First-principles data

NaCl (Fm-3m), (211) surface, stepped cleavage, 16.0 Å slab model with lateral cell dimensions of 7.92 × 9.69 Å | DFT-r2SCAN (remark: may be a surface state) | E_vac − E_HOMO: 7.22 eV
GaN (P6₃mc), (11-20) surface, hexagonal wurtzite, slab model 19.1 Å thick, atomic positions relaxed in the 1×1 surface unit cell, split between atomic planes spaced 1.59 Å, each surface exposing both gallium and nitrogen | DFT-r2SCAN (remark: may be a surface state) | E_vac − E_HOMO: 6.05 eV
Si (Fd-3m), brittle cleavage on a (111) plane containing an interstitial hydrogen layer, 15.61 H nm⁻² = 2 H per 2D primitive cell, cell charge q = 0, layer spacing d = 2.36 Å at the cut, H-bearing surface relaxed after cleavage | DFT-r2SCAN (remark: may be a surface state) | ionization energy from the highest occupied level of the H-containing surface: 4.85 eV
GeTe (R3m), (11-20) surface, polar rhombohedral structure, 16.8 Å slab, with a stepped cut in a cell of 6.08 × 8.81 Å at 94° | DFT-r2SCAN (remark: may be a surface state) | E_vac − E_HOMO: 4.79 eV
MgO (Fm-3m), (311) surface, 16.4 Å slab with stepped termination, surface cell a = 5.14 Å, b = 5.93 Å, γ = 107° | DFT-r2SCAN (remark: may depend on the slab's thickness; may be a surface state) | E_vac − E_HOMO: 4.39 eV
TiO₂ (P4₂/mnm), (110) surface, tetragonal rutile structure, 16.3 Å slab cleaved where the atomic layers lie 0.71 Å apart, both surfaces ending in O atoms, optimized (1×1) geometry | DFT-r2SCAN (remark: may depend on the slab's thickness; may be a surface state) | E_vac − E_HOMO: 7.59 eV
Al₂O₃ (R-3c), (10-10) surface, corundum phase, relaxed 1×1 slab (12.4 Å thick) with two O-terminated surfaces, cleaved between layers separated by 1.15 Å | DFT-r2SCAN (remark: may depend on the slab's thickness; may be a surface state) | E_vac − E_HOMO: 7.24 eV
AlN (P6₃mc), cleavage along a (10-10) plane doped with Mg at Al sites, hexagonal wurtzite, magnesium at 1.62 atoms per nm² or 1 per 4 primitive cells in the plane, uncharged cell, split between atomic planes 1.79 Å apart exposing Al and N on both surfaces, Mg on the relaxed free surface after separation | DFT-r2SCAN (remark: may depend on the slab's thickness; may be a surface state) | ionization energy from the highest occupied level of the Mg-containing surface: 5.15 eV